DFT results

When gaseous Mo(Me-amd) (name: (N,N'-dimethylacetamidinato)molybdenum) is calculated with ωB97M-V//ωB97X-D3(BJ), the Mo(5s) character of the hole left by vertical ionisation is 44 %, the Mo(4d) character of the hole left by vertical ionisation is 30 %, the N(2p) character of the hole left by vertical ionisation is 9 %, the proportion of the orbital vacated on vertical ionisation lying outside the occupied shells of the free atoms is 11 % and the RMS radius of the vertically ionized orbital is 1.9 Å.
We ran ωB97M-V//ωB97X-D3(BJ) on gaseous Mo(acac) (name: (acetylacetonato)molybdenum) (remark: a ground state's spin is unsure) and found that its Mo(5s) character of the hole left by vertical ionisation is 48 %, its Mo(4d) character of the hole left by vertical ionisation is 29 %, its O(2p) character of the hole left by vertical ionisation is 8 %, its proportion of the orbital vacated on vertical ionisation lying outside the occupied shells of the free atoms is 11 % and its RMS radius of the vertically ionized orbital is 1.9 Å.